First-principles data

Crystal	Space group	System	Theory	Filled surface states above valence top [eV]	Empty surface states below conduction bottom [eV]	Tensile surface stress averaged over directions [N/m]
Mg2SiO4	P-3m1	(10-10) surface, ending in half a plane of Mg over 2 O	r²SCAN	1.28	2.22	-2.2